Computed values

With RPBE, we obtain for a single Pt atom adsorbed at an A-type, square-microfaceted step of Ti(0001) an adatom energy at the step bottom relative to the terrace of -0.429 eV.